First-principles data

1. OH-terminated m-HfO2(-111) (terminal OH: 2.3 nm⁻², bridging OH: 2.3 nm⁻²), surface Hf atom (bonded to 6 O, and to O of the adsorbate; 1.6 Å below the adsorbate-free surface's top heavy atom) beside the adsorbed product of the step O-Zr(C5H5)(NMe2)2* + H2O → O-Zr(C5H5)(NMe2)(OH)* + HNMe2 (earlier: ZrCp(NMe2)3 binds at O-H and loses NMe2 as HNMe2), coverage 0.76 × 10¹⁴ cm⁻²: PBEsol ΔSCF on r²SCAN+rVV10 geometries (remark: its lab check passed, but had no case like this; the product may have lower forms; less sure for a transition metal in a compound) Hf 4f7/2 CLS relative to the substrate component 0.15 eV